DFT results

Formula; Symmetry; Method; Remark; Energy relative to the composition-weighted average of TeSe2O6 and TiSe2O6 in their P21/c forms [meV/atom]
triclinic O12Se4TeTi; P-1; r²SCAN; doubtful: the cell and its end members may not have kept one structure; 1.665